Within r2SCAN meta-GGA, GeSiAs2 (Cm, no. 8) is found to have an electronic permittivity of 4.89.
johachidolite (CaAlB3O7) was studied in r2SCAN meta-GGA, where its electronic permittivity equals 3.00, its lowest optical vibration at Γ equals 107 cm⁻¹ and its highest vibration at Γ, with the longitudinal shift equals 1400 cm⁻¹.
Within r2SCAN meta-GGA, TiGeF6 (Cc, no. 9) is found to have an electronic permittivity of 2.59, a lowest optical vibration at Γ of 19 cm⁻¹, a highest vibration at Γ, with the longitudinal shift of 759 cm⁻¹ and a mean frequency of the polar vibrations of 59 cm⁻¹.
Within r2SCAN0, Ca5Hg6O11 (Cmcm) is found to have an electronic permittivity of 3.01, a lowest optical vibration at Γ of -26 cm⁻¹ and a highest vibration at Γ, with the longitudinal shift of 777 cm⁻¹.
Within HSE06, on the structure from r2SCAN+U, BiVO3 (P21/c) is found to have an electronic permittivity of 6.48.
Within r2SCAN+U, niobium vanadium oxide (NbVO5) (P2_1/c, no. 14) is found to have an electronic permittivity of 4.87.
Within r2SCAN meta-GGA, SiTeO4 (P2_1/m, no. 11) is found to have an electronic permittivity of 3.49.
Within r2SCAN meta-GGA, yttrium magnesium hafnium oxide (Y2MgHfO6) (P2_1/c, no. 14) is found to have an electronic permittivity of 4.02, a lowest optical vibration at Γ of 81 cm⁻¹, a highest vibration at Γ, with the longitudinal shift of 696 cm⁻¹ and a mean frequency of the polar vibrations of 185 cm⁻¹.
strontium protactinium phosphide (Sr2PaP3) (C2/m, no. 12) was studied in r2SCAN meta-GGA, where its electronic permittivity equals 10.17.
chalcopyrite LiInTe2 was studied in r2SCAN meta-GGA, where its electronic permittivity equals 6.45.
Within PBEsol+U, Ba3BiFeTi3O12 (R3m, no. 160) is found to have an electronic permittivity of 6.23, a lowest optical vibration at Γ of 60 cm⁻¹, a highest vibration at Γ, with the longitudinal shift of 764 cm⁻¹ and a mean frequency of the polar vibrations of 132 cm⁻¹.
Zn2SiO4 (Fddd, no. 70) was studied in r2SCAN meta-GGA, where its electronic permittivity equals 3.49, its lowest optical vibration at Γ equals -113 cm⁻¹ and its highest vibration at Γ, with the longitudinal shift equals 1011 cm⁻¹.
lithium titanium oxide (Li2TiO3) (R-3c, no. 167) was studied in HSE06 hybrid DFT, where its electronic permittivity equals 4.99, its lowest optical vibration at Γ equals -139 cm⁻¹ and its highest vibration at Γ, with the longitudinal shift equals 828 cm⁻¹.
Within r2SCAN meta-GGA, Na2BiSbSe4 (P2_1/c, no. 14) is found to have an electronic permittivity of 9.30, a lowest optical vibration at Γ of 30 cm⁻¹, a highest vibration at Γ, with the longitudinal shift of 206 cm⁻¹ and a mean frequency of the polar vibrations of 68 cm⁻¹.
Within r2SCANh, cadmium titanium molybdenum oxide (CdTiMoO6) (P3, no. 143) is found to have an electronic permittivity of 4.83, a lowest optical vibration at Γ of 133 cm⁻¹ and a highest vibration at Γ, with the longitudinal shift of 857 cm⁻¹.
Within r2SCAN meta-GGA, magnesium gallium niobium oxide (MgGa11Nb3O24) (Cm, no. 8) is found to have an electronic permittivity of 4.29, a lowest optical vibration of 86 cm⁻¹, a highest vibration at Γ, with the longitudinal shift of 842 cm⁻¹, a largest principal Born charge of Nb of 11.14 e and a largest principal refractive index of 2.25.